Formula & Symmetry & Functional & Result \\
\hline
Rb3Cd2SbO6 & C2/m & r2SCAN & Rb 4p PDOS per atom integrated over occupied states 5.9; normalized first moment of the occupied Rb 4p projected density of states about the VBM -10.30 eV; Cd 4d PDOS per atom integrated over occupied states 10; normalized first moment of the occupied Cd 4d projected density of states about the VBM -6.42 eV; Sb 5s PDOS per atom integrated over occupied states 0.7; normalized first moment of the occupied Sb 5s projected density of states about the VBM -7.25 eV \\
Co4MgO28P8 & P1, triclinic & r2SCAN+U & average Bader volume of Mg 5.7 Å^3; average Bader volume of Co 7.6 Å^3; average Bader volume of P 2.8 Å^3; average Bader volume of O 15.3 Å^3 \\
thorium chromium carbide Th2Cr2C3 & C2/m, monoclinic & r2SCAN & D(E_F) 0.44 per eV per atom \\
Y2PdPt4Si3 & P-4m2 & r2SCAN & imaginary part of the interband dielectric function at 0.5 eV 61; imaginary part of the interband dielectric function at 0.75 eV 42; imaginary part of the interband dielectric function at 1 eV 34; imaginary part of the interband dielectric function at 1.25 eV 23; imaginary part of the interband dielectric function at 1.5 eV 21; imaginary part of the interband dielectric function at 2 eV 12 \\
AsBaMnO6 & P312, trigonal & r2SCAN+U & D(E_F) 0.14 per eV per atom \\
Sb5SeY6 & C2/m, monoclinic & r2SCAN+rVV10 & ρλ product along the least favorable axis 41.1 ×10⁻¹⁶ Ω m² \\
CF2GdKO3 & Fddd, orthorhombic & r2SCAN & avg. spin mag. moment per Gd (own + induced) 7 μB \\
magnesium cobalt manganese oxide Mg14CoMnO16 & P4/mmm, tetragonal & r2SCAN+U & calculated bandgap 2.32 eV \\